Computed values

We ran HSE06 hybrid DFT on Ga4SnTeSe3 in Pnma and found that its calculated least direct gap is 2.06 eV.
We ran r2SCAN meta-GGA on Sm2O2Se in P-3m1 (remark: 4f levels left out) and found that its calculated least direct gap is 2.99 eV.
When B2F7Rb in #5 is calculated with PBE0, the calculated least direct gap is 10.83 eV and the density is 2.15 g/cm³.
When AsRbTeZn2 in #107 is calculated with HSE06 hybrid DFT, the calculated least direct gap is 1.64 eV, the density is 5.02 g/cm³ and the energy above competing phases is 3 meV/atom.